LC-ωPBE-D3(BJ)/SMD//B3LYP-D4 predicts that the aqueous cleavage of the Ge-N bond of GeF3-NHGe(OH)3 (a cluster model of the oxidised surface of a nitride of Ge) by HF (3 further explicit waters, etchant at 1 mol/L, associative path) (remark: this method missed its lab check; in ωB97M-V/SMD it lies below a neighboring minimum, so is no barrier from that side) has a Gibbs energy of the second transition state relative to the separated reactants (H transfer, 25 °C) of 9.7 kJ/mol and a Gibbs energy of the third transition state relative to the separated reactants (2 H transfers, 25 °C) of 9.3 kJ/mol. ωB97M-V/C-PCM//B3LYP-D4 predicts that water attack on the SiN_x model cluster SiF<sub>3</sub>-NHSi(NH<sub>2</sub>)<sub>3</sub> in the aqueous phase with rupture of the Si–N bond (3 additional explicit water molecules, pure water, associative mechanism) (remark: this method missed its lab check; in ωB97M-V/SMD it lies below a neighboring minimum, so is no barrier from that side) has a Gibbs energy of the second transition state relative to the separated reactants (H transfer, 25 °C) of 15.2 kJ/mol. PBE0-D3(BJ)/SMD//B3LYP-D4 gives the oxidative attack of H<sub>2</sub>O<sub>2</sub> on the Ge–Si bond of the Ge(SiH<sub>3</sub>)(OH)F–SiH<sub>3</sub> cluster model of SiGe in water (stepwise oxidative pathway, 1 M etchant, 3 added explicit waters) (remark: this method missed its lab check; in ωB97M-V/SMD it lies below a neighboring minimum, so is no barrier from that side) a Gibbs energy of the second transition state relative to the separated reactants (Ge-Si breaks and 2 H transfers, 25 °C) of 58.1 kJ/mol. ωB97M-V/C-PCM//B3LYP-D4 gives the aqueous cleavage of the Si-N bond of Si(CH3)(NH2)2-NHSiH3 (a cluster model of SiCN) by F⁻ with NH4⁺ (3 further explicit waters, etchant at 1 mol/L, its parts already together, associative path) (remark: this method missed its lab check; in ωB97M-V/SMD it lies below a neighboring minimum, so is no barrier from that side) a Gibbs energy of the second transition state relative to the separated reactants (2 H transfers, 25 °C) of 56.0 kJ/mol. ωB97M-V/SMD//B3LYP-D4 gives the aqueous cleavage of the Si-O bond of Si(OH)2F-OSiH3 (a cluster model of SiO2) by HF2⁻ (4 further explicit waters, etchant at 1 mol/L, associative path) (remark: this method missed its lab check; in ωB97M-V/SMD it lies below a neighboring minimum, so is no barrier from that side) a Gibbs energy of the second transition state relative to the separated reactants (H transfer, 25 °C) of 26.9 kJ/mol. ωB97M-V/C-PCM//B3LYP-D4 gives SiH(SiH<sub>3</sub>)(OH)-SiH<sub>3</sub> + HF + H<sub>3</sub>O⁺ (aqueous Si–Si cleavage, Si cluster model) (3 extra explicit H2O, [preassociated etchant] = 1 M, associative mechanism) (remark: this method missed its lab check; in ωB97M-V/SMD it lies below a neighboring minimum, so is no barrier from that side) a Gibbs energy of the second transition state relative to the separated reactants (H transfer, 25 °C) of 69.9 kJ/mol. PBE0-D3(BJ)/SMD//B3LYP-D4 predicts that the aqueous cleavage of the Si-O bond of Si(OSiH3)2(O⁻)-OSiH3 (a cluster model of SiO2 in an alkali) by HF with H3O⁺ (3 extra explicit H2O, [preassociated etchant] = 1 M, associative mechanism) (remark: this method missed its lab check; in ωB97M-V/SMD it lies below a neighboring minimum, so is no barrier from that side) has a Gibbs energy of the second transition state relative to the separated reactants (H transfer, 25 °C) of -44.1 kJ/mol and a Gibbs energy of the third transition state relative to the separated reactants (Si-O breaks, 25 °C) of -37.6 kJ/mol. ωB97M-V/C-PCM//B3LYP-D4 gives the scission of the germanium–oxygen bond in Ge(OH)<sub>3</sub>-OSiH<sub>3</sub> (a molecular model for the oxide of SiGe) by HF in water (associative pathway, 2 additional explicit waters, etchant concentration 1 mol/L) (remark: this method missed its lab check; in ωB97M-V/SMD it lies below a neighboring minimum, so is no barrier from that side) a Gibbs energy of the second transition state relative to the separated reactants (H transfer, 25 °C) of 23.4 kJ/mol. ωB97M-V/C-PCM//B3LYP-D4 predicts that the aqueous cleavage of the Ge-O bond of GeH2(GeH3)-OH (a cluster model of germanium) by F⁻ (3 further explicit waters, etchant at 1 mol/L, associative path) (remark: this method missed its lab check; no saddle was found, so a constrained structure stands in for it; in ωB97M-V/SMD it lies below a neighboring minimum, so is no barrier from that side) has a Gibbs energy of the second transition state relative to the separated reactants (Ge-O breaks, 25 °C) of 85.3 kJ/mol. PBE0-D3(BJ)/SMD//B3LYP-D4 predicts that the aqueous cleavage of the Si-O bond of Si(CH<sub>2</sub>OH)(OH)<sub>2</sub>-OSiH<sub>3</sub> (a cluster model of a low-k film or a silane's monolayer) by HF with H<sub>3</sub>O⁺ (3 extra explicit H2O, [preassociated etchant] = 1 M, associative mechanism) (remark: this method missed its lab check; in ωB97M-V/SMD it lies below a neighboring minimum, so is no barrier from that side) has a Gibbs energy of the second transition state relative to the separated reactants (H transfer, 25 °C) of 38.7 kJ/mol and a Gibbs energy of the third transition state relative to the separated reactants (Si-O breaks, 25 °C) of 28.7 kJ/mol. r2SCAN-D4/SMD//B3LYP-D4 gives H<sub>2</sub>PO<sub>4</sub>⁻ attack on a Zr(OH)<sub>3</sub>-OZr(OH)<sub>3</sub> cluster representing ZrO<sub>2</sub> with Zr–O bond rupture in aqueous medium (3 extra explicit H2O, [etchant] = 1 M, incoming ligand coordinates to the metal first) (remark: this method missed its lab check; in ωB97M-V/SMD it lies below a neighboring minimum, so is no barrier from that side; includes the metal's uptake of water; the metal may hold too few waters; forms with a further bridge, which can be much lower, were left out) a Gibbs energy of the second transition state relative to the separated reactants (H transfer, 25 °C) of -96.2 kJ/mol. ωB97M-V/SMD//B3LYP-D4 gives HF attack on the Si-O bond of Si(OH)<sub>2</sub>-O in the Si(OH)<sub>2</sub>O(SiH<sub>2</sub>O)<sub>3</sub> ring, a cluster model of SiO<sub>2</sub>, in water (associative pathway, 3 additional explicit waters, etchant concentration 1 mol/L) (remark: this method missed its lab check; in ωB97M-V/SMD it lies below a neighboring minimum, so is no barrier from that side) a Gibbs energy of the second transition state relative to the separated reactants (H transfer, 25 °C) of 31.1 kJ/mol. ωB97M-V/C-PCM//B3LYP-D4 predicts that the aqueous cleavage of the Sn-O bond of SnF3-OSn(OH)3 (a cluster model of SnO2) by F⁻ (3 further explicit waters, etchant at 1 mol/L, a path on which the metal first binds the new group) (remark: this method missed its lab check; no saddle was found, so a constrained structure stands in for it; includes the metal's uptake of water; the metal may hold too few waters; forms with a further bridge, which can be much lower, were left out) has a Gibbs energy of the second transition state relative to the separated reactants (Sn-O breaks, 25 °C) of -145.9 kJ/mol. LC-ωPBE-D3(BJ)/SMD//B3LYP-D4 predicts that aqueous-phase rupture of the Ge–H bond of GeH<sub>3</sub>-H by the OH⁻ anion, with the N(CH<sub>3</sub>)<sub>4</sub>⁺ cation (3 extra explicit H2O, [preassociated etchant] = 1 M, associative mechanism) (remark: this method missed its lab check; no saddle was found, so a constrained structure stands in for it) has a Gibbs energy of the second transition state relative to the separated reactants (Ge-H breaks, 25 °C) of 119.6 kJ/mol. LC-ωPBE-D3(BJ)/SMD//B3LYP-D4 predicts that water attack on the SiN_x model cluster Si(NH<sub>2</sub>)<sub>2</sub>(OH)-NHSiH<sub>3</sub> in the aqueous phase with rupture of the Si–N bond (1 additional explicit water molecule(s), neat water, associative pathway) (remark: this method missed its lab check; in ωB97M-V/SMD it lies below a neighboring minimum, so is no barrier from that side) has a Gibbs energy of the second transition state relative to the separated reactants (H transfer, 25 °C) of 39.6 kJ/mol and a Gibbs energy of the third transition state relative to the separated reactants (H transfer, 25 °C) of 38.4 kJ/mol. ωB97M-V/SMD//B3LYP-D4 predicts that the oxidative attack of H<sub>2</sub>O<sub>2</sub> together with NH<sub>3</sub> on the Si–Si bond of the silicon model cluster SiF<sub>3</sub>-SiH<sub>3</sub> in water (extra explicit H2O: 3, etchant: 1 M and preassociated, oxidation: multistep) (remark: this method missed its lab check; in ωB97M-V/SMD it lies below a neighboring minimum, so is no barrier from that side) has a Gibbs energy of the second transition state relative to the separated reactants (H transfer, 25 °C) of 29.7 kJ/mol. ωB97M-V/SMD//B3LYP-D4 gives the aqueous cleavage of the Ti-O bond of Ti(OH)F2-OTi(OH)3 (a cluster model of TiO2) by HF (3 further explicit waters, etchant at 1 mol/L, a path on which the metal first binds the new group) (remark: this method missed its lab check; no saddle was found, so a constrained structure stands in for it; includes the metal's uptake of water; the metal may hold too few waters; forms with a further bridge, which can be much lower, were left out) a Gibbs energy of the second transition state relative to the separated reactants (Ti-O breaks, 25 °C) of -7.4 kJ/mol. ωB97M-V/C-PCM//B3LYP-D4 gives Ge–Si bond cleavage in Ge(SiH<sub>3</sub>)<sub>2</sub>(OH)-SiH<sub>3</sub> (SiGe cluster model) by HF<sub>2</sub>⁻ and NH<sub>4</sub>⁺ in aqueous solution (3 additional explicit water molecules, 1 M preassociated etchant, direct pathway without adduct formation) (remark: this method missed its lab check; in ωB97M-V/SMD it lies below a neighboring minimum, so is no barrier from that side) a Gibbs energy of the second transition state relative to the separated reactants (2 H transfers, 25 °C) of 153.9 kJ/mol. r2SCAN-D4/SMD//B3LYP-D4 predicts that cleavage of Si(SiH<sub>3</sub>)<sub>2</sub>(OH)-H at the Si-H bond by OH⁻ in the presence of N(CH<sub>3</sub>)<sub>4</sub>⁺ in aqueous solution, as a model of silicon (3 extra explicit H2O, [preassociated etchant] = 1 M, associative mechanism) (remark: this method missed its lab check; no saddle was found, so a constrained structure stands in for it) has a Gibbs energy of the second transition state relative to the separated reactants (Si-H breaks, 25 °C) of 36.9 kJ/mol. DLPNO-CCSD(T)/CBS//B3LYP-D4 plus ωB97M-V/SMD solvation gives Ga-As bond breaking by H2O in the water-solvated Ga(OH)<sub>2</sub>(H<sub>2</sub>O)-AsH<sub>2</sub> cluster model of GaAs (no additional explicit waters, 1 M etchant, hydrolysis path) (remark: this method missed its lab check; includes the metal's uptake of water; the metal may hold too few waters) a Gibbs energy of the second transition state relative to the separated reactants (Ga-As breaks, 25 °C) of 37.6 kJ/mol. ωB97M-V/SMD//B3LYP-D4 gives the O–O-preserving pathway for Hf–N cleavage by H<sub>2</sub>O<sub>2</sub>(aq) in a Hf(OH)<sub>3</sub>-NHHf(OH)<sub>3</sub> cluster representing the oxidized surface of hafnium nitride (3 extra explicit H2O, [etchant] = 1 M, incoming ligand coordinates to the metal first) (remark: this method missed its lab check; in ωB97M-V/SMD it lies below a neighboring minimum, so is no barrier from that side; includes the metal's uptake of water; the metal may hold too few waters; forms with a further bridge, which can be much lower, were left out) a Gibbs energy of the second transition state relative to the separated reactants (H transfer, 25 °C) of -168.1 kJ/mol and a Gibbs energy of the third transition state relative to the separated reactants (H transfer, 25 °C) of -194.8 kJ/mol. LC-ωPBE-D3(BJ)/SMD//B3LYP-D4 gives the reaction of H<sub>3</sub>PO<sub>4</sub> with the titanium silicate model compound Ti(OSiH<sub>3</sub>)<sub>2</sub>(OH)-OSiH<sub>3</sub> to break the Ti–O bond under aqueous conditions (3 extra explicit H2O, [etchant] = 1 M, incoming ligand coordinates to the metal first) (remark: this method missed its lab check; in ωB97M-V/SMD it lies below a neighboring minimum, so is no barrier from that side; includes the metal's uptake of water; the metal may hold too few waters; forms with a further bridge, which can be much lower, were left out) a Gibbs energy of the second transition state relative to the separated reactants (H transfer, 25 °C) of -8.9 kJ/mol. ωB97M-V/C-PCM//B3LYP-D4 gives the aqueous cleavage of the Si-O bond of Si(OH)2F-OSiH3 (a cluster model of SiO2) by water (2 further explicit waters, in pure water, associative path) (remark: this method missed its lab check; in ωB97M-V/SMD it lies below a neighboring minimum, so is no barrier from that side) a Gibbs energy of the second transition state relative to the separated reactants (H transfer, 25 °C) of 63.2 kJ/mol and a Gibbs energy of the third transition state relative to the separated reactants (H transfer, 25 °C) of 61.1 kJ/mol. ωB97M-V/C-PCM//B3LYP-D4 predicts that F⁻-induced Si–O bond scission of Si(OH)F<sub>2</sub>-OH in water (associative pathway, 3 additional explicit waters, etchant concentration 1 mol/L) (remark: this method missed its lab check; in ωB97M-V/SMD it lies below a neighboring minimum, so is no barrier from that side) has a Gibbs energy of the second transition state relative to the separated reactants (2 H transfers, 25 °C) of 53.8 kJ/mol and a Gibbs energy of the third transition state relative to the separated reactants (Si-O breaks and H transfer, 25 °C) of 55.6 kJ/mol. r2SCAN-D4/SMD//B3LYP-D4 predicts that H<sub>2</sub>O<sub>2</sub>-mediated Sn–O bond scission in the SnO<sub>2</sub> model cluster Sn(OH)<sub>3</sub>-OSn(OH)<sub>3</sub> in water without cleavage of the etchant's O–O bond (3 extra explicit H2O, [etchant] = 1 M, incoming ligand coordinates to the metal first) (remark: this method missed its lab check; in ωB97M-V/SMD it lies below a neighboring minimum, so is no barrier from that side; includes the metal's uptake of water; the metal may hold too few waters; forms with a further bridge, which can be much lower, were left out) has a Gibbs energy of the second transition state relative to the separated reactants (H transfer, 25 °C) of -98.4 kJ/mol. PBE0-D3(BJ)/SMD//B3LYP-D4 predicts that aqueous Ga-P scission with HCl as the etching species (GaCl<sub>2</sub>(H<sub>2</sub>O)-PH<sub>2</sub> cluster for GaP) (pathway with the new ligand coordinating to the metal first, 3 additional explicit waters, preformed etchant complex at 1 mol/L) (remark: this method missed its lab check; the vibrations don't confirm a saddle; includes the metal's uptake of water; the metal may hold too few waters) has a Gibbs energy of the second transition state relative to the separated reactants (Ga-Cl forms, 25 °C) of 15.1 kJ/mol. ωB97M-V/C-PCM//B3LYP-D4 gives the aqueous cleavage of the Ge-Ge bond of Ge(OGeH<sub>3</sub>)<sub>3</sub>-GeH<sub>3</sub> (a cluster model of germanium under its native oxide) by HF<sub>2</sub>⁻ (associative pathway, 3 additional explicit waters, etchant concentration 1 mol/L) (remark: this method missed its lab check; no saddle was found, so a constrained structure stands in for it) a Gibbs energy of the second transition state relative to the separated reactants (Ge-Ge breaks, 25 °C) of 148.2 kJ/mol. r2SCAN-D4/SMD//B3LYP-D4 gives water-induced Si–Si bond scission in the Si(SiH<sub>3</sub>)<sub>2</sub>(OH)-SiH<sub>3</sub> cluster model of silicon in aqueous solution (6 additional explicit water molecules, pure water, associative mechanism) (remark: this method missed its lab check) a Gibbs energy of the second transition state relative to the separated reactants (H transfer, 25 °C) of 84.4 kJ/mol. PBE0-D3(BJ)/SMD//B3LYP-D4 predicts that the aqueous cleavage of the Si-Si bond of Si(OH)-Si at a corner of a ten-atom cage cut from silicon and capped with H, as on a (111) face (a cluster model of silicon) by HF2⁻ with NH4⁺ (3 further explicit waters, etchant at 1 mol/L, its parts already together, associative path) (remark: this method missed its lab check; no saddle was found, so a constrained structure stands in for it) has a Gibbs energy of the second transition state relative to the separated reactants (Si-Si breaks and H transfer, 25 °C) of 76.1 kJ/mol. ωB97M-V/C-PCM//B3LYP-D4 gives NH<sub>2</sub>O⁻ attack on a Si(GeH<sub>3</sub>)<sub>2</sub>(OH)-GeH<sub>3</sub> cluster representing SiGe with Si–Ge bond rupture in aqueous medium (associative pathway, 3 additional explicit waters, etchant concentration 1 mol/L) (remark: this method missed its lab check; the vibrations don't confirm a saddle) a Gibbs energy of the second transition state relative to the separated reactants (Si-Ge breaks, 25 °C) of -20.0 kJ/mol. r2SCAN-D4/SMD//B3LYP-D4 predicts that Si-Ge bond breaking by H2O in the water-solvated SiH<sub>2</sub>(GeH<sub>3</sub>)-GeH<sub>3</sub> cluster model of SiGe (direct mechanism in pure water, no adduct, 2 extra explicit H2O) (remark: this method missed its lab check; in ωB97M-V/SMD it lies below a neighboring minimum, so is no barrier from that side) has a Gibbs energy of the second transition state relative to the separated reactants (2 H transfers, 25 °C) of 86.0 kJ/mol. ωB97M-V/SMD//B3LYP-D4 predicts that aqueous Si-O scission with HF as the etching species (SiF<sub>3</sub>-OSiH<sub>3</sub> cluster for SiO<sub>2</sub>) (no extra explicit waters, [etchant] = 1 mol/L, by an associative mechanism) (remark: this method missed its lab check; no saddle was found, so a constrained structure stands in for it; in ωB97M-V/SMD it lies below a neighboring minimum, so is no barrier from that side) has a Gibbs energy of the second transition state relative to the separated reactants (Si-O breaks, 25 °C) of 17.8 kJ/mol.